At the r2SCAN+rVV10 level, the Ta6S(10-1) [C2/c]/CoSi2(110) [Fm-3m] interface shows a work of separation W_sep of 4.14 J/m2, a shortest nearest-neighbor distance across the interface of 2.24 Å and an interfacial contact potential of -1.10 eV.
According to r2SCAN+rVV10, the Sb2S3(100) [Pnma]/BaTiO3(010) [Amm2] interface has a work of separation W_sep of 0.61 J/m2, a shortest nearest-neighbor distance across the interface of 2.38 Å and an interface dipole of 0.48 eV.
According to r2SCAN, a Mo3W gate on a-Al2O3 (remark: a learned potential made the glass; this method failed a lab check: effective work function on HfO₂) has an effective work function (EWF) of 4.085 eV.
At the r2SCAN+rVV10 level, the SnO(001) [P4/nmm]/Ga2Se3(010) [Cc] interface shows a work of separation W_sep of 0.46 J/m2, a shortest nearest-neighbor distance across the interface of 2.66 Å and an interface dipole of -0.58 eV.
According to HSE06, the PdSi(001)/Si(111) interface (remark: an idealized interface; the same calculation in r2SCAN failed its lab check) has an n-type SBH of 0.71 eV and a hole barrier height of 0.44 eV.
At the r2SCAN level, substitutional Se at the Al(001)/Si(001) interface, on the Si site (impurity sheet density 0.42×10¹⁴ cm⁻²) (remark: the contact is strongly strained; the reference site may not be converged; an idealized interface; this method failed its lab check) shows an interface segregation energy E_seg with respect to bulk Si of -2.47 eV.
At the HSE06 level, TiSi(001)/Si(111) interface with Se substituted for Si (impurity sheet density 1.95×10¹⁴ cm⁻²) (remark: the contact is strongly strained; a lone dopant may differ; an idealized interface; the same calculation in r2SCAN failed its lab check) shows an energy with respect to the main interfacial site when replacing Si in the silicon interior of 1.80 eV, an E_rel (substitutional, Si atomic layer 3, main interface site = 0) of 1.43 eV, an energy difference ΔE for Si-site substitution in the first TiSi atomic layer, measured from the main interface site of 0.00 eV and an E_rel (Si site, TiSi interior, main interface site = 0) of 1.04 eV.
At the r2SCAN+rVV10 level, the CoSi(100) [P213]/InGaAs2(100) [P-4m2] [zincblende (110)] interface shows a shortest nearest-neighbor distance across the interface of 2.34 Å and an interface dipole of 0.05 eV.
At the r2SCAN with HSE06 band edges level, Sr on Ga2AsP(001) (remark: this method failed a lab check: a barrier's change between two contacts on one III–V crystal; this method failed a lab check: a barrier's change between two nitrides or other such compounds on Si or Ge) shows a Schottky barrier height for electrons of 0.76 eV and a Schottky barrier height for holes of 1.05 eV.
According to r2SCAN+rVV10, the AlN(11-20) [P63mc]/KDyS2(10-14) [R-3m] interface has a work of separation W_sep of 0.87 J/m2, a shortest nearest-neighbor distance across the interface of 2.33 Å and an interface dipole of 0.83 eV.
According to r2SCAN+rVV10 with HSE06 band edges, Cr(110) on BaF2(111) (fluorite structure) has a Schottky barrier height for electrons of 2.46 eV.
According to r2SCAN+rVV10, the Cu2GeTe3(101) [Imm2]/InSe(0001) [R3m] interface (remark: this method failed a lab check: work of separation) has a work of separation W_sep of 0.25 J/m2.
At the r2SCAN+rVV10 with HSE06 band edges level, the BN(0001) [P63/mmc]/BaMg2Bi2(0001) [P-3m1] interface shows a barrier height for holes going from BN to BaMg2Bi2 of -3.61 eV and a barrier height for electrons going from BaMg2Bi2 to BN of 1.33 eV.
According to r2SCAN with HSE06 band edges, Ti3Pt5 on H-terminated diamond(110) (remark: this method failed its lab check) has a Schottky barrier height for electrons of 4.85 eV and a Schottky barrier height for holes of 0.44 eV.
According to r2SCAN, an InMn gate on a-Al2O3 (remark: a learned potential made the glass; this method failed a lab check: effective work function on HfO₂) has an effective work function (EWF) of 4.102 eV.
According to r2SCAN+rVV10 with HSE06 band edges, the Li3PO4(101) [Pnma]/NbBO4(100) [I41/amd] interface has a barrier height for holes going from Li3PO4 to NbBO4 of -0.09 eV and a barrier height for electrons going from NbBO4 to Li3PO4 of 3.58 eV.